First-principles data

## TaMoCuAl5 (space group No. 123), -2% biaxial strain parallel to (001)
optB88-vdW results
D(E) averaged from about 0.2 eV below to about 0.2 eV above E_F: 0.335 states/eV per atom

## fcc Au
DFT (LDA) results
D(E) averaged from about 0.2 eV below to about 0.2 eV above E_F: 0.285 states/eV per atom
Fermi velocity averaged over the Fermi surface: 13.31 10⁵ m/s

## Rb2AgTiF6 (space group Fm-3m)
DFT-PBEsol results
remark: doubtful: the average over energy may be far from the value at the Fermi level itself, and can even change the other way
D(E) averaged from about 0.2 eV below to about 0.2 eV above E_F: 0.772 states/eV per atom

## Ge3Sn2C3 (space group No. 156), +3.6% [0001] uniaxial strain, lateral dimensions fixed
rev-vdW-DF2 results
D(E) averaged from about 0.2 eV below to about 0.2 eV above E_F: 0.324 states/eV per atom
E_strained − E_unstrained: 5.194 meV/atom
uniaxial stress σ (positive in tension): 2.540 GPa